At the GGA-PBEsol level, a neutral Si vacancy (next to 4 Si) in Si3CSn2 (P3m1) (24-atom cell) shows an average DOS within approximately ±0.4 eV of the Fermi level of 0.274 states/eV per atom.

At the r²SCAN level, In substituting for Ge ($\mathrm{In_{Ge}}$) (site 1 of 3) in PdPtGe (palladium platinum germanide) (#1) (site fraction 1/9) shows an average DOS within approximately ±0.4 eV of the Fermi level of 0.251 states/eV per atom.

According to DFT-LDA, ordered NbWSe$_{2.5}$Te$_{1.5}$ (#156) (remark: doubtful) has an average DOS within approximately ±0.4 eV of the Fermi level of 0.429 states/eV per atom.

At the WC level, an atomically thin sheet of VSnS$_{4}$ (vanadium tin sulfide) shows an average DOS within approximately ±0.4 eV of the Fermi level of 0.501 states/eV per atom, a spin polarization near E$_{F}$ of 48.53 % and a highest spin moment of any atom of 0.705 μ_B.

According to GGA-PBE, intermetallic La$_{3}$In (#225) has an average DOS within approximately ±0.4 eV of the Fermi level of 1.686 states/eV per atom.

At the DFT-LDA level, neutral interstitial Ga ($\mathrm{Ga_{i}}$) in AuGaTe$_{2}$ (gold gallium telluride) (#156) (calculated in a cell of 36 atoms) shows an average DOS within approximately ±0.4 eV of the Fermi level of 0.316 states/eV per atom.

According to PBE+D2, N1 Sc3 Te3 (#189) has an average DOS within approximately ±0.4 eV of the Fermi level of 0.156 states/eV per atom.

At the GGA-PBE level, a neutral Nb-on-Ti antisite ($\mathrm{Nb_{Ti}}$) (site 4 of 4) in Ti$_{2}$NbAlC$_{2}$ (titanium niobium aluminum carbide) (#156) (calculated in a cell of 48 atoms) (remark: doubtful: the average over energy may be far from the value at the Fermi level itself, and can even change the other way) shows an average DOS within approximately ±0.4 eV of the Fermi level of 0.343 states/eV per atom.

According to r²SCAN, a neutral missing Nb atom ($\mathrm{V_{Nb}}$) in Hf$_{3}$Nb$_{2}$C$_{5}$ (hafnium niobium carbide) (#12) (calculated in a cell of 30 atoms) has an average DOS within approximately ±0.4 eV of the Fermi level of 0.266 states/eV per atom.

At the optB88-vdW level, a neutral Ba vacancy in Ba2NbSnO6 (P4/mmm) (30-atom cell) (remark: doubtful) shows an average DOS within approximately ±0.4 eV of the Fermi level of 0.052 states/eV per atom.

According to GGA-PBE, a neutral missing Cd atom ($\mathrm{V_{Cd}}$) (next to 4 Au, 4 Cd and 4 Ni) in intermetallic Ni$_{3}$Au$_{2}$Cd$_{3}$ (#47) (calculated in a cell of 32 atoms) has an average DOS within approximately ±0.4 eV of the Fermi level of 0.669 states/eV per atom.

At the GGA-PBE level, Y substituting for Nb (site 2 of 3) in NbSiC2 (P3m1) (1 in 9) shows an average DOS within approximately ±0.4 eV of the Fermi level of 0.301 states/eV per atom.

At the GGA-PBEsol level, Al substituting for In ($\mathrm{Al_{In}}$) in intermetallic ThNiIn (#157) (site fraction 1/9) shows an average DOS within approximately ±0.4 eV of the Fermi level of 0.628 states/eV per atom.

According to GGA-PBE, a neutral Al-on-Hf antisite ($\mathrm{Al_{Hf}}$) in HfAl$_{3}$ (hafnium trialuminide) (#12) (calculated in a cell of 32 atoms) has an average DOS within approximately ±0.4 eV of the Fermi level of 0.306 states/eV per atom.

According to SCAN, C14 CaMg$_{2}$ has an average DOS within approximately ±0.4 eV of the Fermi level of 0.620 states/eV per atom.

According to RPBE, O substituting for H ($\mathrm{O_{H}}$) in epsilon-titanium(II) hydride (6.25% O-doped) has an average DOS within approximately ±0.4 eV of the Fermi level of 0.462 states/eV per atom.

At the GGA-PBEsol level, Cu substituting for Li ($\mathrm{Cu_{Li}}$) in intermetallic LiAg$_{3}$ (#194) (25% Cu-doped) (remark: doubtful) shows an average DOS within approximately ±0.4 eV of the Fermi level of 0.289 states/eV per atom.

According to GGA-PBE, Zr substituting for Ca in CaPt5 (P6/mmm) (1 in 6) has an average DOS within approximately ±0.4 eV of the Fermi level of 0.668 states/eV per atom.

At the r2SCAN+SOC level, ordered W$_{0.5}$Mo$_{0.5}$ (#67) shows an average DOS within approximately ±0.4 eV of the Fermi level of 0.479 states/eV per atom.

At the r2SCAN+rVV10 level, Mo substituting for W ($\mathrm{Mo_{W}}$) (site 2 of 2) in C2 Si1 W1 (#156) (site fraction 1/8) (remark: doubtful: the cells may differ in a second way, such as a distortion that only some of them made, so their differences needn't come from the stated change) shows an average DOS within approximately ±0.4 eV of the Fermi level of 0.340 states/eV per atom.

According to SCAN, ordered Ta$_{0.5}$Nb$_{0.5}$SSe (#156) (remark: doubtful) has an average DOS within approximately ±0.4 eV of the Fermi level of 0.638 states/eV per atom.

According to r²SCAN, Sn4S6TeSe (Pm) has an average DOS within approximately ±0.4 eV of the Fermi level of 0.099 states/eV per atom.

At the revTPSS level, MnCoP (manganese cobalt phosphide) (#189) shows an average DOS within approximately ±0.4 eV of the Fermi level of 0.558 states/eV per atom, a spin polarization near E$_{F}$ of -41.28 % and a highest spin moment of any atom of 2.839 μ_B.

At the TPSS level, LuTiB$_{4}$ (lutetium titanium boride) (#71) shows an average DOS within approximately ±0.4 eV of the Fermi level of 0.224 states/eV per atom.